Calculated properties

At the ωB97M-V with measured sublimation enthalpies and rev-vdW-DF2's formation energy of the solid level, the reaction 7/4 TiI4(g) + 1/2 Si2Cl6(g) + 7/2 H2(g) → TiSi(s) + 3/4 TiCl4(g) + 7 HI(g) (remark: this method missed its lab check) shows a ΔH_298K for the reaction of 3.21 eV.
According to CCSD(T) with measured sublimation enthalpies, the reaction Rh(acac)(CO)2(g) + 3 N2H4(g) → Rh(s) + 4 CO(g) + 7/2 H2(g) + 3 N2(g) + 3 CH4(g) (acac: acetylacetonate) has a ΔH_298K for the reaction of -3.31 eV.
According to ωB97M(2) with measured sublimation enthalpies and rev-vdW-DF2's formation energy of the solid, the reaction 3 Rh(C2H4)2Cp(g) + 8 SiH2I2(g) → Rh3Si4(s) + 3 CpH(g) + 4 SiI4(g) + 6 C2H4(g) + 13/2 H2(g) (remark: the same calculation in ωB97M-V missed its lab check) has a ΔH_298K for the reaction of -4.15 eV.
At the ωB97M-V with measured sublimation enthalpies and rev-vdW-DF2's formation energy of the solid level, the reaction NiCp(NO)(g) + 2 SiH4(g) → NiSi2(s) + CpH(g) + H2(g) + NH3(g) + H2O(g) (remark: this method missed its lab check) shows a ΔH_298K for the reaction of -5.94 eV.
According to ωB97M-V with measured sublimation enthalpies and rev-vdW-DF2's formation energy of the solid, the reaction of 2 Ru(CO)5(g) with 6 SiH2I2(g) to give Ru2Si3(s), 3 SiI4(g), 10 CO(g) and 6 H2(g) (remark: this method missed its lab check) has a ΔH_298K for the reaction of -0.46 eV.
According to ωB97M-V with measured sublimation enthalpies, the net reaction Mo(C6H6)2(gas) + 3 (CH3)3CNH2(gas) → Mo(solid) + 3 CH3CN(gas) + 9 C2H4(gas) (remark: this method missed its lab check) has a ΔH_298K for the reaction of 7.56 eV.
At the ωB97M-V with measured sublimation enthalpies level, the reaction RuOF4(g) + 3 CH3OH(g) → Ru(s) + 2 CF2O(g) + CO2(g) + 6 H2(g) (remark: this method missed its lab check) shows a ΔH_298K for the reaction of -3.14 eV.
At the ωB97M-V with measured sublimation enthalpies and rev-vdW-DF2's formation energy of the solid level, MoSi2(s) formation via MoF5(g) + 13/2 SiHCl3(g) → MoSi2(s) + 13/4 SiCl4(g) + 5/4 SiF4(g) + 13/2 HCl(g) (remark: this method missed its lab check) shows a ΔH_298K for the reaction of -3.61 eV.
At the ωB97M(2) with measured sublimation enthalpies and rev-vdW-DF2's formation energy of the solid level, the reaction 2 [Al(N(CH3)2)3]2(g) + TiI4(g) → TiAl2(s) + 2 Al(N(CH3)2)I2(g) + 10 CH3NCH2(g) + 5 H2(g) (remark: the same calculation in ωB97M-V missed its lab check) shows a ΔH_298K for the reaction of 16.78 eV.
According to ωB97M(2) with measured sublimation enthalpies and rev-vdW-DF2's formation energy of the solid, the reaction 1/2 [RhCl(CO)2]2(g) + 4 SiH2Cl2(g) → RhSi(s) + 3 SiHCl3(g) + 2 CO(g) + 5/2 H2(g) (remark: the same calculation in ωB97M-V missed its lab check) has a ΔH_298K for the reaction of -1.60 eV.
According to ωB97M(2) with measured sublimation enthalpies and rev-vdW-DF2's formation energy of the solid, the reaction Ni(PF3)4(g) + SiH3CH3(g) → NiSi(s) + 4 PF3(g) + H2(g) + CH4(g) (remark: the same calculation in ωB97M-V missed its lab check) has a ΔH_298K for the reaction of 2.34 eV.
At the CCSD(T) with measured sublimation enthalpies and rev-vdW-DF2's formation energy of the solid level, the reaction Nb(CH3O)5(g) + Si2H6(g) → NbSi2(s) + 5 CO(g) + 21/2 H2(g) shows a ΔH_298K for the reaction of 5.20 eV.
According to ωB97M(2) with measured sublimation enthalpies and rev-vdW-DF2's formation energy of the solid, the reaction Ti(N(CH3)2)3Cp(g) + 1/2 [Al(N(CH3)2)3]2(g) + 15/2 H2(g) → TiAl(s) + 3 HN(CH3)2(g) + 3 CH3NCH2(g) + 5 CH4(g) (remark: the same calculation in ωB97M-V missed its lab check) has a ΔH_298K for the reaction of 1.10 eV.
At the ωB97M-V with measured sublimation enthalpies and rev-vdW-DF2's formation energy of the solid level, the reaction TiBr4(g) + 3 Al(CH3)3(g) → Al3Ti(s) + 5/2 C2H6(g) + 4 CH3Br(g) (remark: this method missed its lab check) shows a ΔH_298K for the reaction of 1.98 eV.
According to CCSD(T) with measured sublimation enthalpies, the reaction IrCp(CO)2(g) + 1/2 HCHO(g) → Ir(s) + CpH(g) + 5/2 CO(g) has a ΔH_298K for the reaction of 0.95 eV.
At the ωB97M(2) with measured sublimation enthalpies and rev-vdW-DF2's formation energy of the solid level, the reaction Co(iPr-dad)2(g) + 2 SiH4(g) → CoSi2(s) + 4 CH3CHCH2(g) + 4 HCN(g) + 6 H2(g) (iPr-dad: 1,4-diisopropyl-1,4-diazabutadiene) (remark: the same calculation in ωB97M-V missed its lab check) shows a ΔH_298K for the reaction of 4.84 eV.
At the ωB97M-V with measured sublimation enthalpies and rev-vdW-DF2's formation energy of the solid level, the reaction 4 [Al(N(CH3)2)3]2(g) + RuCl2(CO)3(g) → RuAl6(s) + 2 AlCl(g) + 12 HN(CH3)2(g) + 12 CH3NCH2(g) + 3 CO(g) (remark: this method missed its lab check) shows a ΔH_298K for the reaction of 28.60 eV.
At the ωB97M(2) with measured sublimation enthalpies and rev-vdW-DF2's formation energy of the solid level, the reaction 6 AlH3(N(CH3)3)(g) + 1/2 [ScBr3]2(g) → Al3Sc(s) + 3 AlBr(g) + 6 N(CH3)3(g) + 9 H2(g) (remark: the same calculation in ωB97M-V missed its lab check) shows a ΔH_298K for the reaction of 5.44 eV.
According to ωB97M(2) with measured sublimation enthalpies and rev-vdW-DF2's formation energy of the solid, the reaction Co(acac)3(g) + 1/2 Si2H6(g) → CoSi(s) + 9/4 CH3CHCHC(CH3)O(g) + 15/4 CO(g) + 3 H2(g) (acac: acetylacetonate) (remark: the same calculation in ωB97M-V missed its lab check) has a ΔH_298K for the reaction of 3.48 eV.
According to ωB97M(2) with measured sublimation enthalpies and rev-vdW-DF2's formation energy of the solid, the reaction Ni(iPr-dad)2(g) + AlI3(g) → NiAl(s) + 6 C2H2(g) + 4 HCN(g) + 13/2 H2(g) + 3 HI(g) (iPr-dad: 1,4-diisopropyl-1,4-diazabutadiene) (remark: the same calculation in ωB97M-V missed its lab check) has a ΔH_298K for the reaction of 21.97 eV.
At the ωB97M-V with measured sublimation enthalpies and rev-vdW-DF2's formation energy of the solid level, the reaction Cu(P(CH3)3)Cp(g) + 3 AlH3(N(CH3)3)(g) → CuAl2(s) + AlCp(g) + 3 N(CH3)3(g) + P(CH3)3(g) + 9/2 H2(g) (remark: this method missed its lab check) shows a ΔH_298K for the reaction of 0.35 eV.
According to ωB97M-V with measured sublimation enthalpies and rev-vdW-DF2's formation energy of the solid, the reaction TaI5(g) + 13/8 Si2Cl6(g) + 39/8 H2(g) → TaSi2(s) + 5/4 SiI4(g) + 39/4 HCl(g) (remark: this method missed its lab check) has a ΔH_298K for the reaction of 5.09 eV.
At the ωB97M(2) with measured sublimation enthalpies and rev-vdW-DF2's formation energy of the solid level, the reaction Pt(CH3)2(cod)(g) + SiCl4(g) → PtSi(s) + 2 CH2CHCCH(g) + 2 CH3(g) + 4 HCl(g) (cod: 1,5-cyclooctadiene) (remark: the same calculation in ωB97M-V missed its lab check) shows a ΔH_298K for the reaction of 9.73 eV.
According to ωB97M-V with measured sublimation enthalpies and rev-vdW-DF2's formation energy of the solid, the reaction Rh(C2H4)2Cp(g) + Al(CH3)3(g) + 20/17 H2(g) → RhAl(s) + 19/17 CpH(g) + 2 C2H4(g) + 41/17 CH4(g) (remark: this method missed its lab check) has a ΔH_298K for the reaction of -3.41 eV.